formula	space group	case	theory	remark	cleavage energy [J/m2]
2H-lead diiodide	-	2D form, thickness 1 layer	CHGNet 0.3.0+D3(BJ) (machine-learned potential)	-	0.19
titanium(III) oxybromide	Pmmn, #59	2D form, thickness 1 layer	rev-vdW-DF2	doubtful	0.22
MoSeTe	P-3m1, #164	2D form, 2-layer	PBE+D3(BJ)	-	0.64
Zn2PBr	R3m, #160	2D form, 4-layer	PBE+D3(BJ)	-	0.32
HfSnSe4	P2/m, #10	2D form, thickness 1 layer	PBE+D3(BJ)	-	0.38
Pt3Se4Te2	P3m1, #156	2D form, thickness 1 layer	PBE+D3(BJ)	-	0.82
Sb2STe2	R3m, #160	2D form, 3-layer	MACE-MPA-0+D3(BJ) (machine-learned potential)	-	0.53
Sn2GeSe6	P-31m	sheet, 2 layers	PET-OMAD-S+D3(BJ) (machine-learned potential)	-	0.63